CsMnSbCl6 [P312]; r²SCAN+U+rVV10; density of states effective mass for electrons 2.1 m0; effective density of states in the conduction band at room temperature 7.9e+19 cm^-3; energy difference from the first conduction band to the next with the same spin 0.15 eV; separation between Ec↑ and Ec↓ 0.02 eV; hole eff. mass 33 m0; hole density-of-states effective mass 17 m0
NaTlWS4 [P21/m]; r²SCAN+rVV10; density of states effective mass for electrons 1.4 m0; effective density of states in the conduction band at room temperature 4.1e+19 cm^-3; E_CB2 − E_CB1 0.20 eV; hole eff. mass 1.5 m0; hole density-of-states effective mass 3.9 m0; effective density of states in the valence band at room temperature 1.9e+20 cm^-3
K8P2Po [Immm]; r²SCAN+rVV10; density of states effective mass for electrons 0.21 m0; effective density of states in the conduction band at room temperature 2.4e+18 cm^-3; E_CB2 − E_CB1 1.15 eV; hole eff. mass 5.4 m0; hole density-of-states effective mass 14 m0; effective density of states in the valence band at room temperature 1.4e+21 cm^-3
Ra4SrH10 [R-3m]; DFT (r2SCAN); density of states effective mass for electrons 1.1 m0; effective density of states in the conduction band at room temperature 2.7e+19 cm^-3; E_CB2 − E_CB1 0.33 eV; hole eff. mass 0.97 m0; hole density-of-states effective mass 0.94 m0; effective density of states in the valence band at room temperature 2.3e+19 cm^-3